Computed values

| Compound | Space group | System | measured | Theory | Remark | Result |
|---|---|---|---|---|---|---|
| calcium hexaboride | Pm-3m, no. 221 | - | Debye temperature 1085 K | PET-OMat-S (machine-learned potential) | - | speed of sound (longitudinal, polycrystalline) 9.908 km s⁻¹; polycrystalline transverse sound velocity 5.707 km s⁻¹; Debye characteristic temperature from elastic data 870.6 K |
| Cd2CoHgTe4 | Pmm2, no. 25 | - | - | GGA-PBEsol | doubtful: it relaxed to a cell whose proportions differ from the given one's by over 8% | maximum site-projected spin moment 1.883 μB |
| Ag8TiZr | C2/m, no. 12 | - | - | HSE | - | theoretical band-gap energy 0.00 eV |
| TiNiPt2AlGa | Pmm2 | Pmm2 order with 0% unlike pairs | - | optPBE-vdW | doubtful: it includes the strain energy of another functional's geometry | enthalpy of formation -0.64 eV/atom |
| Bi2CaHfO6 | R3, no. 146 | - | - | r²SCAN | - | enthalpy of formation -2.48 eV/atom |
| As2Hf3Sb2Zr | P-3m1, no. 164 | - | - | r²SCAN | - | a 3.907 Å; cell length c 26.38 Å; mass density 9.715 g/cm³; mean nearest-neighbour distance 2.727 Å; shortest Sb–X distance (X in the first shell) 2.926 Å; maximum first-shell bond length around antimony 2.962 Å |
| Fe4GaNi2Sn | P-4m2, no. 115 | - | - | SevenNet-l3i5 (machine-learned potential) | doubtful: it relaxed to a cell whose proportions differ from the given one's by over 8%; without LO-TO splitting | highest optical phonon frequency at Γ 252 cm^-1 |
| Cl6CoRh | R-3, no. 148 | - | - | GGA-PBEsol | doubtful: the run may have ended in a false, metastable or unconverged electronic or spin state | average DOS within approximately ±0.2 eV of the Fermi level 1.034 states/eV per atom; spin polarisation near the Fermi level -32.16 %; maximum site-projected spin moment 2.341 μB |